First-principles data

At the HSE06 level, tetragonal BaIn2Te4(1 0 1) surface in P4/nbm (8.1 Å thick film) shows an ionisation energy of 5.67 eV.
At the r2SCAN level, orthorhombic SrZnO2(1 0 0) surface in Pna21 (9.4 Å thick film) shows an ionisation energy of 3.69 eV.
According to HISS, orthorhombic CaAg2SiSe4(1 0 0) surface in I222 (14.1 Å thick film) has an ionisation energy of 5.90 eV.
According to PBEsol, monoclinic Cs3BP2(1 1 0) surface in C2/c (13.2 Å thick film) has an ionisation energy of 2.53 eV.
According to PBEsol+D3, a thin (100)-oriented layer of BeZn2Te3 (~8 Å thick ({110} of the parent cubic lattice), outermost Te replaced by Se) has an ionisation energy of 5.46 eV.
At the r2SCAN level, orthorhombic ScSbTe3(0 1 0) surface in Pnma (4.2 Å thick film) shows an ionisation energy of 5.62 eV.
According to r2SCAN+rVV10, the (001) surface of MnSe2O5 in C2/c (10.2 Å film) has an ionisation energy of 5.28 eV.
According to EV93, triclinic RbCl3(1 0 0) surface in P-1 (22.0 Å thick film) (remark: doubtful: the run may have ended in a false, metastable or unconverged electronic or spin state) has an ionisation energy of 6.67 eV.
At the r2SCAN level, a neutral S vacancy (site 2 of 4) in a sheet of ScPS4 (36-atom cell) (remark: doubtful) shows an ionisation energy of 6.22 eV.
According to r2SCAN, monoclinic GaAlPSb(0 1 0) surface in Cm (6.1 Å thick film) has an ionisation energy of 5.35 eV.
According to r2SCAN, the (001) surface of Ba2SnTe3 in C2/c (18.1 Å film) has an ionisation energy of 4.05 eV.
According to r2SCAN+rVV10, the (11-20) surface of InNiO3 in R3c (7.8 Å film) has an ionisation energy of 6.39 eV.
At the r2SCAN level, a two-dimensional (2D) nanosheet of Hf4S4TeSe3 shows an ionisation energy of 5.84 eV.
At the PBEsol level, hexagonal BaZnSn(11-20) surface in P63/mmc (4.6 Å thick film) shows an ionisation energy of 3.10 eV.
According to r2SCAN, trigonal MgSc2SnO6(10-10) surface in P-3m1 (11.6 Å thick film) has an ionisation energy of 5.33 eV.
According to r2SCAN, ullmannite-type IrSbSe(0 0 1) surface (9.3 Å thick film) has an ionisation energy of 5.00 eV.
According to WC, cubic PbTe2(0 0 1) surface in Pa-3 (11.4 Å thick film) has an ionisation energy of 4.12 eV.
According to HSE03, the (010) surface of CuCd2GaS4 in Cm (9.7 Å film) has an ionisation energy of 5.60 eV.
At the HSE06 level, orthorhombic Ba2PbF6(1 0 0) surface in Immm (4.3 Å thick film) shows an ionisation energy of 7.03 eV.
According to HSE06, tetragonal Cd5STe4(1 0 0) surface in I-4m2 (9.0 Å thick film) has an ionisation energy of 5.79 eV.
At the HSE06 level, monoclinic Lu2Zr2O7(0 1 0) surface in C2/m (9.2 Å thick film) shows an ionisation energy of 7.05 eV.
According to r2SCAN, monoclinic Ga4AlN3P2(1 0 0) surface in C2 (11.5 Å thick film) has an ionisation energy of 5.56 eV.
According to r2SCAN+D4, triclinic RbSbF3Br(0 1 0) surface in P-1 (13.6 Å thick film) has an ionisation energy of 6.18 eV.
According to mTASK, a two-dimensional (2D) nanosheet of trigonal HfSn2Se6 in P-31m (1-layer slab) has an ionisation energy of 6.50 eV.
According to HSE06, the (010) surface of In4PAs3 in Cm (4.3 Å film) has an ionisation energy of 5.59 eV.
At the r2SCAN level, a thin (110)-oriented layer of CdSiSb2 (roughly 9 angstroms thick, using the ordered phase's crystallographic axes, outermost antimony atoms replaced by phosphorus) shows an ionisation energy of 5.11 eV.
At the PBEsol level, orthorhombic antiperovskite Ba3SiO(0 0 1) surface (14.8 Å thick film) shows an ionisation energy of 1.73 eV.
According to PBEsol, monoclinic HgSbTeI(0 1 0) surface in Cm (6.4 Å thick film) has an ionisation energy of 4.99 eV.
At the r2SCAN level, the (010) surface of NaNiO2 in Pmmn (9.0 Å film) shows an ionisation energy of 4.18 eV.
At the r2SCAN level, monoclinic V3Se4(0 1 0) surface in C2/m (8.3 Å thick film) (remark: not the ground state; doubtful) shows an ionisation energy of 5.01 eV.
At the r2SCAN level, the (010) surface of MgZn2Te3 in Cc (6.6 Å film) shows an ionisation energy of 5.51 eV.
At the TM level, the (11-20) surface of RbPtO6I in P312 (10.4 Å film) shows an ionisation energy of 6.01 eV.